DFT results

compound; case; method; remark; nitrogen doping energy ΔE for film + NH3 → doped film + H2O [eV per N]
slab model of the orthorhombic Pca21 HfO2 (010) surface (free-standing, 6 cation layers); polar axis c, 2×1 cell, bare, doped with 2 N for O and 1 O vacancy per 53 Å² cell, dopants in the middle layers; r²SCAN+rVV10; "not checked against measurements; the doped film is only metastable; includes a rearrangement of a face"; 2.872